DFT results

AgCrF₆Li (C2, No. 5), start: HSE06; spin-polarised G₀W₀@HSE06; E(lowest unoccupied d) − E_CBM (G₀W₀/HSE06): 0.00 eV
cubic nickel monoxide, start: HSE06; spin-polarised G₀W₀@HSE06; E(lowest unoccupied d) − E_CBM (G₀W₀/HSE06): 0.52 eV
AgF₃Ni (P3̄1m, No. 162), start: HSE06; spin-polarised G₀W₀@HSE06; E(lowest unoccupied d) − E_CBM (G₀W₀/HSE06): 2.19 eV
rutile-type vanadium difluoride; spin-polarised G₀W₀@HSE06; E(lowest unoccupied d) − E_CBM (G₀W₀/HSE06): 1.68 eV
Ni₂O₃Zn (P3̄m1, No. 164), start: HSE06; spin-polarised G₀W₀@HSE06; E(lowest unoccupied d) − E_CBM (G₀W₀/HSE06): 1.26 eV
rutile manganese(IV) oxide; spin-polarised G₀W₀@HSE06; E(lowest unoccupied d) − E_CBM (G₀W₀/HSE06): 0.00 eV
ReO3-type ferric fluoride (Pm3̄m, No. 221); spin-polarised G₀W₀@HSE06; E(lowest unoccupied d) − E_CBM (G₀W₀/HSE06): 0.00 eV